Simulation summary

Compound, Space group, System, Method, Remark, Result
β-silicon carbide, -, "Znᵢ, charge +2, no free-carrier scattering, 1e20 defects/cm³", r2SCAN + T-matrix and Boltzmann transport, this method missed its lab check on dopants that give free carriers; the defect's scattering is probably a little low, mean phonon-defect scattering rate τ⁻¹ at 2 THz from the force-constant perturbation V_K alone 0.11 ns⁻¹; mean phonon-defect scattering rate τ⁻¹ at 3 THz from the force-constant perturbation V_K alone 0.64 ns⁻¹; mean phonon-defect scattering rate τ⁻¹ at 4 THz from the force-constant perturbation V_K alone 2.4 ns⁻¹; mean phonon-defect scattering rate τ⁻¹ at 6 THz from the force-constant perturbation V_K alone 18 ns⁻¹; mean phonon-defect scattering rate τ⁻¹ at 8 THz from the force-constant perturbation V_K alone 84 ns⁻¹; mean phonon-defect scattering rate τ⁻¹ at 12 THz from the force-constant perturbation V_K alone 160 ns⁻¹
wurtzite aluminum nitride, -, "Sn_Al, charge +1, no free-carrier scattering, 1e20 defects/cm³", HSE06 (partly with r2SCAN force constants) + T-matrix and Boltzmann transport, the same calculation in r2SCAN missed its lab check on dopants that give free carriers; the defect's scattering is probably a little low, mean phonon-defect scattering rate τ⁻¹ at 2 THz from the force-constant perturbation V_K alone 0.053 ns⁻¹; mean phonon-defect scattering rate τ⁻¹ at 3 THz from the force-constant perturbation V_K alone 0.36 ns⁻¹; mean phonon-defect scattering rate τ⁻¹ at 4 THz from the force-constant perturbation V_K alone 1.4 ns⁻¹; mean phonon-defect scattering rate τ⁻¹ at 6 THz from the force-constant perturbation V_K alone 13 ns⁻¹; mean phonon-defect scattering rate τ⁻¹ at 8 THz from the force-constant perturbation V_K alone 47 ns⁻¹; mean phonon-defect scattering rate τ⁻¹ at 12 THz from the force-constant perturbation V_K alone 16 ns⁻¹
diamond (carbon), -, "Rh_C, charge +1, no free-carrier scattering, 1e20 defects/cm³", r2SCAN + T-matrix and Boltzmann transport, this method missed its lab check on dopants that give free carriers, mean phonon-defect scattering rate τ⁻¹ at 4 THz from the force-constant perturbation V_K alone 0.13 ns⁻¹; mean phonon-defect scattering rate τ⁻¹ at 6 THz from the force-constant perturbation V_K alone 0.71 ns⁻¹; mean phonon-defect scattering rate τ⁻¹ at 8 THz from the force-constant perturbation V_K alone 2.6 ns⁻¹; mean phonon-defect scattering rate τ⁻¹ at 12 THz from the force-constant perturbation V_K alone 37 ns⁻¹; mean phonon-defect scattering rate τ⁻¹ at 16 THz from the force-constant perturbation V_K alone 150 ns⁻¹; mean phonon-defect scattering rate τ⁻¹ at 24 THz from the force-constant perturbation V_K alone 92 ns⁻¹
indium gallium zinc oxide (ZnInGaO₄), R3m, "P_Zn, ordered model, charge +3, no free-carrier scattering, 1e20 defects/cm³", r2SCAN + T-matrix and Boltzmann transport, "this method missed its lab check on dopants that give free carriers; the defect's scattering is probably a little low; the real, disordered material conducts heat much less well", mean phonon-defect scattering rate τ⁻¹ at 0.5 THz from the force-constant perturbation V_K alone 0.15 ns⁻¹; mean phonon-defect scattering rate τ⁻¹ at 1 THz from the force-constant perturbation V_K alone 2.7 ns⁻¹; mean phonon-defect scattering rate τ⁻¹ at 1.5 THz from the force-constant perturbation V_K alone 19 ns⁻¹; mean phonon-defect scattering rate τ⁻¹ at 2 THz from the force-constant perturbation V_K alone 100 ns⁻¹; mean phonon-defect scattering rate τ⁻¹ at 3 THz from the force-constant perturbation V_K alone 110 ns⁻¹; mean phonon-defect scattering rate τ⁻¹ at 4 THz from the force-constant perturbation V_K alone 130 ns⁻¹